Simulation summary

formula & symmetry & method & remark & net magnetization [μB per atom] \\
\hline
CdI2-type MgI$_2$ & - & r2SCAN+rVV10 & - & 0.00 \\
HBO2 & Pmn21 & HSE06 hybrid DFT & - & 0.00 \\
Zn$_3$Li$_2$NaP$_3$ & No. 44 & r2SCAN+rVV10 & - & 0.00 \\
BaCaPb & P4/nmm & r2SCAN meta-GGA & - & 0.00 \\
ZnHCl & No. 19 & r2SCAN+rVV10 & - & 0.00 \\
RuNiLu$_2$ & No. 225 & GGA-PBEsol & - & 0.00 \\
ZrYSb & No. 139 & r2SCAN meta-GGA & the magnetic order is undecided & 0.13 \\
HfP$_2$S$_6$ & No. 43 & r2SCAN+rVV10 & - & 0.00 \\
Sc6Nb2C5 & R-3m & r2SCAN+rVV10 & - & 0.00 \\
CsAuO2 & Cmcm & r2SCAN meta-GGA & - & 0.00 \\
vacancy-ordered double perovskite HfRb$_2$Cl$_6$ & - & r2SCAN+rVV10 & - & 0.00 \\
MoNbKO$_6$ & No. 9 & r2SCAN meta-GGA & - & 0.00 \\
Ta$_2$Zn$_2$Mg$_2$O$_9$ & No. 165 & r2SCAN+rVV10 & - & 0.00 \\
N3Br & Pmc21 & r2SCAN+D4 & - & 0.00 \\
NaRaNiGe & Cmcm & r2SCAN meta-GGA & - & 0.00 \\
defect chalcopyrite CdAl2S4 & I-4 & r2SCAN+D4 & - & 0.00 \\
ZnMnNaGe$_2$ & No. 129 & r2SCAN meta-GGA & - & 0.00 \\
RbBr$_3$ & No. 123 & r2SCAN+rVV10 & - & 0.00 \\
SnIn$_2$CdTe$_4$ & No. 23 & r2SCAN+rVV10 & - & 0.00 \\
Ag$_3$CsS$_2$ & No. 164 & r2SCAN+rVV10 & - & 0.00 \\
Ba$_3$Ge$_2$SiO$_9$ & No. 15 & r2SCAN+rVV10 & - & 0.00 \\
PbCu2HgS4 & I-42m & HSE06 hybrid DFT & - & 0.00 \\
Ga$_2$RuPa & No. 63 & GGA-PBE & - & 0.00 \\
LiN & No. 175 & r2SCAN meta-GGA & - & 0.00 \\
K2TeCl4 & P4/mmm & r2SCAN meta-GGA & - & 0.00 \\
ZrSe & No. 194 & r2SCAN+rVV10 & - & 0.00 \\
NpNa$_5$O$_6$ & No. 12 & r2SCAN meta-GGA & - & 0.00 \\
Zr2WC2P & R3m & r2SCAN meta-GGA & - & 0.00 \\
ScTeBr & Pmmn & r2SCAN+D4 & - & 0.00 \\
ordered LiHg$_{0.5}$Zn$_{0.5}$Sb & No. 115 & HSE06 hybrid DFT & - & 0.00 \\
Hg$_3$Ba & No. 194 & r2SCAN meta-GGA & - & 0.00 \\
ZrOsSi & Pnma & r2SCAN meta-GGA & - & 0.00 \\